Simulation summary

| Compound | Case | Functional | Remark | Result |
|---|---|---|---|---|
| bare W(110) | reaction [C6H5N]H* + Hf(NMe2)4 → [C6H5N]Hf(NMe2)3* + HNMe2 (Hf(NMe2)4 = tetrakis(dimethylamido)hafnium) at a full inhibitor layer of aniline (bound by aniline → C6H6N* + ½ H2; 2.7 per nm²), 1.48 nm² cell, gas at 10 Pa | transition-state theory on r2SCAN+rVV10 | not checked against measurements; with estimated vibrations | base-10 logarithm of the per-site net rate in s⁻¹ at 150 °C, assuming no competing reactions -5.2; base-10 logarithm of the per-site net rate in s⁻¹ at 250 °C, assuming no competing reactions -5.5; base-10 logarithm of the per-site net rate in s⁻¹ at 350 °C, assuming no competing reactions -5.7 |
| TiN(100) (clean surface) | reaction LaCp3 → La(C5H5)2* + C5H5* (LaCp3 = tris(cyclopentadienyl)lanthanum) at a full inhibitor layer of butanethiol (bound by BuSH → C4H9S* + ½ H2; 5.6 per nm²), 1.78 nm² of surface per supercell | optB88-vdW//r2SCAN+rVV10 | not checked against measurements; a surface atom is drawn up, over an unknown barrier; its electronic state is in doubt; the inhibitors move aside, over an unknown barrier; the reference layer relaxed to a lower form; the top may be a constrained point on the way into the layer | transition-state level, with the zero of energy at the separated reactants 8.04 eV; ΔE‡ shift of the TS level by the inhibitor (inhibited − uninhibited, best site on each) 8.87 eV |
| amorphous HfO$_{2}$ surface with an OH density of 6.7 nm⁻² | reaction O-H* + Hf(NMe2)4 → O-Hf(NMe2)3* + HNMe2 (Hf(NMe2)4 = tetrakis(dimethylamido)hafnium) at a full inhibitor layer of isopropanol (bound by iPrOH + OH* → C3H7O* + H2O; 5.0 per nm²), 1.19 nm² of surface per supercell | rev-vdW-DF2//r2SCAN+rVV10 | not checked against measurements; from a constrained structure, not a true saddle; one patch of a glass that a learned potential made | transition-state level, with the zero of energy at the separated reactants 3.74 eV; activation energy from the adsorbed state 4.37 eV; ΔE‡ shift of the TS level by the inhibitor (inhibited − uninhibited, best site on each) 5.41 eV |
| clean ruthenium (0001) surface | reaction C6H18NSi2* → CH2* + C5H16NSi2* at a full inhibitor layer of hexamethyldisilazane (bound by SiMe3(NHSiMe3) → Si2C6H18N* + ½ H2; 1.9 per nm²), 1.57 nm² of surface per supercell | r2SCAN+rVV10 | this method missed its lab check on layers' densities and losses | activation energy E$_{a}$ 0.15 eV |